{"formula": "Ir(acac)(CO)2 adsorbed on Ir(111) precovered with 15.5 Zn per nm²", "case": "1.61 nm² cell, acac: acetylacetonate", "xc": "rev-vdW-DF2", "net Bader charge of the adsorbate [e]": -0.11, "Δφ on adsorption [eV]": -0.47, "highest harmonic wavenumber of the adsorbate [1/cm]": 3111}
{"formula": "reaction in water in which HOCl oxidizes the Si–H bond of SiH(SiH3)2–H (a molecular model of silicon)", "case": "3 further explicit waters, etchant at 1 mol/L, one-step oxidation", "xc": "ωB97M-V/C-PCM//B3LYP-D4", "remark": "this method missed its lab check", "Gibbs energy of the transition state relative to the separated reactants (Si-O forms, H-O forms, Si-H breaks, O-Cl breaks and H transfer, 25 °C) [kJ/mol]": 152.7}
{"formula": "normal spinel magnesium aluminum oxide", "case": "Rh at the Mg position", "xc": "DD-RSH-CAM", "remark": "a further charge may be stable", "max. stable charge state q [e]": 3, "lowest value of q among the stable charge states [e]": -3}
{"formula": "In-Ga-O in the amorphous phase (In:Ga at. ratio 1:2)", "case": "Ga atom (neighbours O at 1.81, 1.86 and 1.93 Å; H at 1.58 Å; nearest metal Ga at 3.18 Å; 1.58 Å from the defect) at an O vacancy holding one H (charge -1; as H on metal; the missing O was bonded to 2 In and 1 Ga; nearest metals Ga at 1.6 Å, In at 2.4 Å, In at 2.5 Å, Ga at 3.2 Å and Ga at 3.4 Å)", "xc": "HSE06 on r2SCAN geometries", "remark": "such values missed their lab check; a learned potential made the glass; metals trap two of the electrons, and in HSE06 such forms are almost never as stable as charge +1; includes a lasting rearrangement of the glass; the sign means little, as η is near 1", "C_Q (e²qQ/h) of ⁷¹Ga [MHz]": -22.8, "electric-field-gradient (EFG) asymmetry η": 0.94}
{"formula": "AlH(CH3)2 adsorbed on Al-terminated RuAl(100) precovered with 1.9 chd per nm²", "case": "1.61 nm² cell, chd: 1,3-cyclohexadiene", "xc": "r2SCAN+rVV10//rev-vdW-DF2", "remark": "the same calculation in rev-vdW-DF2 missed its lab check on clean surfaces; the clean surface's cell may differ in width", "adsorption energy difference from the bare surface (positive if weaker) [eV]": -0.09}
{"formula": "V_N defect in the interface region of Si3N4 on GaN(1-100)", "case": "2.5 Å into the amorphous Si3N4 from interface 2, at a site bonded to 3 Si", "xc": "HSE06 hybrid DFT", "remark": "one site in one model; one charge is only metastable; this method missed its lab check", "(0/-1) charge transition level above the VBM of GaN [eV]": 3.77, "EC − Et (0/-1, GaN) [eV]": -0.55, "0/-1 CTL referenced to the VBM of amorphous Si3N4 [eV]": 2.80, "trap level (0/-1) below EC of a-Si3N4 [eV]": 1.65}
{"formula": "aqueous Si(OH)2F-OSi(OH)3 + HF2⁻ reaction (Si–O cleavage, SiO2 cluster model)", "case": "6 further explicit waters, etchant at 1 mol/L, associative path", "xc": "LC-ωPBE-D3(BJ)/SMD//B3LYP-D4", "remark": "this method missed its lab check", "effective activation Gibbs energy at 25 °C (maximum rise above the lowest preceding minimum, reactants included) [kJ mol⁻¹]": 43.7, "log₁₀(k_TST/s⁻¹) per bond (25 °C, [etchant] = 1 M)": 5.1}
{"formula": "SiO2 film on Si3N4", "case": "N atom (bonded to 1 N at 1.49 Å, 2 Si at 1.81 to 1.88 Å and 1 Al at 1.97 Å; bonded to the added Al; 2.7 Å into the amorphous Si3N4 from the interface) at a Si dangling bond (backed by three N) with Al in place of the Si (charge +2; 1.4 Å into the amorphous Si3N4 from the interface) in a stack", "xc": "HSE06 ΔSCF", "remark": "atoms' shifts narrowly missed their lab check; one small model of the interface; atoms move off their sites", "N 1s chemical shift from the average binding energy in the bulk-like region of the amorphous Si3N4 in the absence of the defect [eV]": 3.76}